{"formula": "Au3Cu", "sg": "P4/mmm", "xc": "DFT-r2SCAN", "remark": "without LO-TO splitting", "top zone-centre optical mode [1/cm]": 191}